compound	symmetry	expt.	functional	ΔHf [eV per atom]
PtPdZn2	Cmcm, orthorhombic	-	PET-OMAD-S (machine-learned potential)	-0.59
BiSbSeTe2	C2/m, monoclinic	-	PBE+D3(BJ)	-0.25
orthorhombic manganese phosphide	Pnma, orthorhombic	formation enthalpy = -23 kcal/mol, or -0.499 eV/atom (298 K)	DFT (PBE)	-0.63
MgSiO3 (magnesium metasilicate)	R3c, rhombohedral	Mg2Si2O6 (enstatite, Pbca): formation enthalpy = -3089.4 kJ/mol (298 K)	DFT (PBEsol)	-2.77
ordered Al0.25In0.75Sb0.875As0.125	Cm, monoclinic	-	PET-OMAD-S (machine-learned potential)	-0.10
Sr4In2PN	Amm2, orthorhombic	-	DFT (PBE)	-0.57
Na2Ag3Cl5	C2/m, monoclinic	-	DFT (PBEsol)	-0.99
rock salt strontium telluride	-	-	DFT (r2SCAN)	-2.04